DFT results

[r2SCAN molecular dynamics] bare Pt(111), one impact of a neutral 6.8 eV Xe atom, incident at 30° from the normal, on a line that passes 0.61 Å from Pt at the top and 0.42 Å from Pt 2.3 Å below the top, slab at 0 K (remark: one trajectory, not a mean): total kinetic energy of the atoms remaining at the end of the 370 fs trajectory = 2.41 eV, final potential energy gain after 370 fs = 1.42 eV, dissipated energy E_diss from damping that mimics the surrounding solid (end of run, 370 fs) = 0.89 eV
[r2SCAN molecular dynamics] adsorbate-free W(100), one impact of a neutral 8 eV He atom, incident along the normal, on a line that passes 1.86 Å from W at the top and 1.99 Å from W at the top, slab at 0 K (remark: one trajectory, not a mean): total kinetic energy of the atoms remaining at the end of the 127 fs trajectory = 0.68 eV, final potential energy gain after 127 fs = 0.39 eV, dissipated energy E_diss from damping that mimics the surrounding solid (end of run, 127 fs) = 0.06 eV